Compound  Functional  Remark  Result
P-3m1 Ba3MgNb2O9(0001) on P42/mnm SnO2(101)  r2SCAN+rVV10  -  W_sep 1.34 J m-2; shortest film–substrate distance 2.02 Å; potential step due to the interface dipole -2.53 eV
P-3m1 CaI₂ (0001) deposited on P6₃/mmc Na₃As (0001)  r2SCAN+rVV10  -  W_sep 0.186 J m-2; shortest film–substrate distance 3.42 Å; potential step due to the interface dipole 0.349 eV
F-43m GaAs (110)/Pmc2₁ ScAlN₂ (110) [wurtzite (10-10)] heterostructure  r2SCAN+rVV10 with HSE06 band edges  -  valence band offset E_v(GaAs) − E_v(ScAlN₂) 1.83 eV; conduction band offset E_c(GaAs) − E_c(ScAlN₂) -1.07 eV
P-6m2 NbN (10-10) deposited on I-4 Cu₂ZnSnSe₄ (100)  r2SCAN+rVV10  this method failed a lab check: work of separation  W_sep 0.239 J m-2
Pmc21 AlInN2(010) [wurtzite (10-10)] on Pbca HfO2(010)  r2SCAN+rVV10 with HSE06 band edges  -  valence band offset E_v(AlInN₂) − E_v(HfO₂) 1.91 eV; conduction band offset E_c(AlInN₂) − E_c(HfO₂) -1.58 eV
amorphous Hf₂Y₂O₇/GaN  dielectric-dependent PBE0  a learned potential made the glass  computed insulator band gap 6.18 eV
P4₂/mnm MgF₂ (101)/I4/mmm Li₂CN₂ (101) heterostructure  r2SCAN+rVV10 with HSE06 band edges  -  valence band offset E_v(MgF₂) − E_v(Li₂CN₂) -4.68 eV; conduction band offset E_c(MgF₂) − E_c(Li₂CN₂) 0.0297 eV
Pbam Pb3O4(100) on P42/mnm SnO2(110)  r2SCAN+rVV10  -  W_sep 0.741 J m-2; shortest film–substrate distance 2.09 Å; potential step due to the interface dipole -0.678 eV
Fm-3m NaF(100) on P63/mmc BN(0001)  r2SCAN+rVV10  -  W_sep 0.289 J m-2; shortest film–substrate distance 2.99 Å; potential step due to the interface dipole -0.292 eV
P-6m2 InSe(0001) on R-3m Ge4As2Te7(0001)  r2SCAN+rVV10 with HSE06 band edges  -  valence band offset E_v(InSe) − E_v(Ge₄As₂Te₇) -1.08 eV; conduction band offset E_c(InSe) − E_c(Ge₄As₂Te₇) -0.140 eV
Pm-3m Sr3SnO(100) on P63/mmc Ti2AlC(0001)  r2SCAN+rVV10  -  W_sep 2.07 J m-2; shortest film–substrate distance 2.90 Å; contact potential across the interface -1.52 eV
P2₁/m Y₂S₃ (10-1)/F-43m CdTe (110) heterostructure  r2SCAN+rVV10 with HSE06 band edges  -  valence band offset E_v(Y₂S₃) − E_v(CdTe) -0.321 eV; conduction band offset E_c(Y₂S₃) − E_c(CdTe) 0.730 eV
Pnma PrScO₃ (101) deposited on Cmcm AgCuS (110), fit 2  r2SCAN+rVV10  -  W_sep 1.15 J m-2; shortest film–substrate distance 2.03 Å; potential step due to the interface dipole -1.50 eV
interface between Ni (001) and V₂O₅ (001)  r2SCAN+rVV10  -  equilibrium interface separation d_eq 1.37 Å
P4/nmm SrTiN2(001) on Ima2 Ba2In2O5(100)  r2SCAN+rVV10  -  W_sep 1.44 J m-2; shortest film–substrate distance 2.14 Å; potential step due to the interface dipole -1.42 eV
film of Fm-3m TiN (100) on P6₃/mmc GaS (0001)  r2SCAN+rVV10 with HSE06 band edges  this method failed a lab check: a barrier's change between two metals on one substrate  Schottky barrier to the conduction band 0.193 eV; Schottky barrier to the valence band 2.08 eV
monolayer MgPSe₃ stacked on monolayer InSe  HSE06 with r2SCAN's spin-orbit shift  -  computed bandgap of InSe 2.39 eV; computed bandgap of MgPSe₃ 3.04 eV
monolayer PbO stacked on monolayer GeH  HSE06 with r2SCAN's spin-orbit shift  -  computed bandgap of GeH 1.95 eV; computed bandgap of PbO 3.56 eV
Pm-3m RbGeI3(110) on Pmc21 AlInN2(100) [wurtzite (11-20)]  r2SCAN+rVV10  -  W_sep 0.736 J m-2; shortest film–substrate distance 1.98 Å; potential step due to the interface dipole 1.36 eV
CdBr2 on ZrS3  r2SCAN+rVV10 with HSE06 band edges  this method failed a lab check: barrier for holes  valence band offset E_v(ZrS₃) − E_v(CdBr₂) 1.29 eV
Fd-3m MgRh₂O₄ (100) deposited on Pm-3m BaSnO₃ (100)  r2SCAN+rVV10  -  W_sep 2.18 J m-2; shortest film–substrate distance 1.99 Å; potential step due to the interface dipole 0.392 eV
TiNBr on WS2  r2SCAN+rVV10 with HSE06 band edges  this method failed a lab check: barrier for holes  valence band offset E_v(WS₂) − E_v(TiNBr) 1.09 eV
NiSi2 on InAlP2(001)  r2SCAN with HSE06 band edges  this method failed a lab check: a barrier's change between two contacts on one III–V crystal; this method failed a lab check: a barrier's change between two nitrides or other such compounds on Si or Ge  Schottky barrier to the conduction band 1.22 eV; Schottky barrier to the valence band 1.01 eV
I4mm BaSrTi₂O₆ (110) [perovskite (100)]/Pbam Bi₂Al₄O₉ (001) heterostructure, fit 2  r2SCAN+rVV10 with HSE06 band edges  -  valence band offset E_v(BaSrTi₂O₆) − E_v(Bi₂Al₄O₉) -0.142 eV; conduction band offset E_c(BaSrTi₂O₆) − E_c(Bi₂Al₄O₉) -0.697 eV